First-principles data

According to DFT-r2SCAN, an O atom (bonded to 3 In, 1 Ga and 1 Zn; 3.89 Å from the defect) at interstitial H (charge +1; as a hydroxyl; nearest metals Zn at 2.2 Å, Ga at 2.4 Å, In at 2.7 Å, Ga at 2.8 Å and In at 2.9 Å) in amorphous form of InGaZnO4 (remark: such values missed their lab check; a learned potential made the glass) has a C_Q(¹⁷O) of 0.88 MHz and a η (EFG) of 0.30.